Computed values

rutile MgF2 [P42/mnm] was studied in revPBE+D3(BJ), where its energy relative to the Pa-3 structure equals -26.72 meV/atom.

Within GFN1-xTB (tight binding), CuBr [P63mc] is found to have an energy relative to the Pa-3 structure of -72.09 meV/atom.